Computed values

[optB86b-vdW on r2SCAN geometries] Nb (Im-3m), interstitial Ag (Ag(i)) (remark: not checked against measurements): Ag defect formation energy (reference: elemental bulk Ag) = 4.32 eV